Calculated properties

r²SCAN molecular dynamics run on adsorbate-free Pt(111), one impact of a neutral 14.3 eV Xe atom, approach at 45° from perpendicular, extrapolated incoming path passing two first-layer Pt atoms at 0.92 and 1.05 Å, target temperature 0 K, depth increasing inward from the highest host atom (remark: one trajectory, not a mean) finished: kinetic energy of the slab (at 1.3 fs) = 0.00 eV, kinetic energy of the slab (at 16.5 fs) = 0.00 eV, kinetic energy of the slab (at 30.6 fs) = 0.00 eV, kinetic energy of the slab (at 44.8 fs) = 0.00 eV, kinetic energy of the slab (at 59 fs) = 0.00 eV, kinetic energy of the slab (at 73.6 fs) = 0.06 eV